Calculated properties

1. anti-bixbyite N2Zn3: r2SCAN cell volume per atom 11.5 Å³ per atom
2. As4FO8Ta in P4mm: HSE06 low-frequency dielectric constant 7.5
3. LiInGa2 in P4/mmm, spin-orbit: if heavy: isotropic Eliashberg theory in r2SCAN superconducting transition temperature from isotropic Eliashberg theory 5.0 K
4. ordered Zr0.75Ti0.25N in C2/m: isotropic Eliashberg theory in r2SCAN superconducting transition temperature from isotropic Eliashberg theory 12.6 K
5. LaNb3S6 in P6322, temperature: 900, bands: hse06, carriers: holes, doping: 19: perturbation theory (r2SCAN) ε_inf specified in the AMSET settings 11.3
6. NbO11Ta3Tl2 in C2221, (010)-oriented surface: r2SCAN IP 6.44 eV
7. CuLa3O6 in P2/m, (110)-oriented surface: r2SCAN+U IP 5.40 eV
8. Al3Bi4GaNa2Rb2Sb12 in Pm, temperature: 300: Boltzmann equation in PET-MAD, on a structure that the potential relaxed and DFT didn't wave-like tunneling fraction of κL at 300 K from the Boltzmann transport equation with a machine learning potential 19.07 %, proportion of heat-carrying phonon scattering due to 4-phonon interactions at 300 K (Peierls-Boltzmann equation, machine-learning force field) 19.6 %, MLIP-BTE mean free path Λ50 at 50% thermal conductivity accumulation at 300 K 7.1 nm, BTE-calculated a-axis lattice thermal conductivity κL at T = 300 K using a machine learning potential (MLP) 0.28 W/(m·K), κL along b at 300 K (BTE, MLIP) 0.99 W/(m·K), κL,c(300 K) from MLIP + phonon BTE 0.28 W/(m·K)